CuZnF5 (space group C2/c), neutral vacancy on the zinc sublattice (V_Zn), 28-atom supercell / r2SCAN meta-GGA (remark: not the ground state) / net spin magnetization integrated over the cell 6 μB / maximum spin magnetic moment on a single atom 1.116 μB
Li2TiF6 (space group P-31m), neutral vacancy on the lithium sublattice (V_Li), 27-atom supercell / r2SCAN+D3(BJ)-ATM / net spin magnetization integrated over the cell 1 μB / maximum spin magnetic moment on a single atom 0.165 μB
pyrite PtN2, tungsten atom occupying a platinum lattice site (W_Pt), 1-in-8 replacement / DFT-LDA / net spin magnetization integrated over the cell 2 μB / maximum spin magnetic moment on a single atom 1.378 μB
Li3H3N2 (space group Pm), neutral native nitrogen interstitial (N_i), 32-atom supercell / PBEsol+SOC / net spin magnetization integrated over the cell 1 μB / maximum spin magnetic moment on a single atom 0.344 μB / magnitude of the largest atomic orbital magnetic moment 0.000 μB